Simulation summary

Formula; System; Method; Bader charge of the reacting W atom at the transition state [e]; Bader charge of the reacting C atom at the transition state [e]; Bader charge of the reacting H atom at the transition state [e]
pristine W(110); "reaction Mo(NMe2)4 → C8H23MoN4* + H* (by C-H scission; Mo(NMe2)4 = tetrakis(dimethylamido)molybdenum) at a full inhibitor layer of bis(dimethylamino)dimethylsilane (bound by SiMe2(NMe2)2 → SiC4H12N* + C2H6N*; 1.3 per nm²), cell footprint 1.48 nm²"; r2SCAN+rVV10; 0.13; 0.35; -0.32